Computed values

DFT-r2SCAN predicts that zinc-blende SiC (3C, F-43m) containing 7.6×10²⁰ In atoms/cm³ in place of 1.56% of the C atoms (periodic dopants in the neutral charge state, lattice vectors of the r2SCAN-relaxed undoped host, spin-orbit effects omitted) (remark: not checked against measurements) has an energy shift on doping of the lowest component of the split valence band maximum in the majority-spin channel of -0.117 eV, a spectral weight w of the lowest-lying sublevel of the majority-spin valence-band edge of 87 %, a shift due to doping of the second-lowest majority-spin level arising from the splitting of the valence band maximum (VBM) of 1.521 eV and a 2nd-lowest Ev sublevel spectral weight (majority spin) of 8 %.

HSE06 on r2SCAN geometries gives an O atom (bonded to 1 In, 1 Ga and 1 Zn; to 1 In, 1 Ga and 2 Zn without the defect; 3.08 Å from the defect) at interstitial H (charge -1; as H on metal; nearest metals Ga at 1.6 Å, Ga at 2.4 Å, Zn at 2.5 Å, Zn at 3.0 Å and In at 3.5 Å) in amorphous phase of In-Ga-Zn-O with 2:2:1 cation stoichiometry (remark: such values missed their lab check; a learned potential made the glass; usually not the lowest form at this charge; includes a lasting rearrangement of the glass) a NQCC C_Q for ¹⁷O of 5.26 MHz.

RPBE//r2SCAN+rVV10 predicts that the reaction SiH2(g) + H* → SiH3* (insertion in a surface bond) at a surface C atom on H-covered 4H-SiC(000-1) (0.98 nm² cell) (remark: not checked against measurements) has an activation energy with respect to the adsorbed reactant of 0.62 eV and a reverse activation energy of 2.79 eV.

harmonic transition-state theory on r2SCAN+rVV10//rev-vdW-DF2 gives SiH2F* → SiHF* + H* on the Si-terminated tetragonal WSi2(112) surface (remark: the same calculation in rev-vdW-DF2 missed its lab check on barriers) a log10 k_fwd (s⁻¹) at 200 °C of 6.2, a log10 k_fwd (s⁻¹) at 300 °C of 7.2 and a log10 k_fwd (s⁻¹) at 400 °C of 7.9.

DD-PBE0 on HSE06 geometries gives substitutional N in diamond-cubic Ge (space group No. 227) (at the measured lattice, charge 0, spin 1/2, about C3v symmetry, nucleus: Ge with 1 N at 2.12 Å and 3 Ge at 2.49 to 2.50 Å, with the most spin, mean of 3 alike) (remark: probably depends on the cell's size; sensitive to the k-mesh; the isotropic part lacks core polarization) an isotropic ⁷³Ge hyperfine constant of -51.7 MHz and a b(⁷³Ge) (hyperfine tensor with A∥ = a + 2b) of -2.59 MHz.

DFT-r2SCAN predicts that an (010)-oriented 180° domain boundary in polar orthorhombic ZrO2, space group Pca2_1 (wall model: tetragonal pattern reversed, polar layers in register (local Pbca symmetry), ε_biaxial = -1% across the polar axis) (remark: not checked against measurements) has a domain-wall energy of -31.8 mJ/m², an Eb for whole-wall migration by one step, oxygen staying within its cation tetrahedron of 428.2 mJ/m² and a polarization discontinuity across the wall, O retained in its cation tetrahedron of 110.6 μC/cm2.

r2SCAN + harmonic transition-state theory predicts that F_i migration in NiSi (space group No. 62) (kick-out path with F replacing lattice Si, fastest axis [010], F2 pressure of 1 bar, dilute limit, compound formation neglected) (remark: not checked against measurements) has a log10 permeability in atoms/(m·s) at 100 °C of 1.1, a log10 permeability in atoms/(m·s) at 400 °C of 8.7 and a log10 permeability in atoms/(m·s) at 800 °C of 12.3.

rev-vdW-DF2//r2SCAN+rVV10 predicts that AlMe3 adsorbed on GaN(10-10), with one NH2 on each top Ga and one H on each top N (coverage 1.01 per nm², intact) (remark: not checked against measurements; counts from the monomer, though the vapour can be largely dimers) has an adsorption energy (negative if bound) of -1.32 eV.